According to r2SCAN, substitutional calcium on the tantalum site (Ca_Ta) in ferroelectric lithium tantalate (space group R3c) has a Q_Bader(Ca), q = +1 of 1.59 e and a Q_Bader(Ca), q = -3 of 1.57 e.